Simulation summary

Q: What does r²SCAN give for AuLa₂LiO₂Te₂ (space group P4̄m2) (+1.5% biaxial strain in the (001) plane)?
A: The atomic volume is 22.0 Å^3/atom.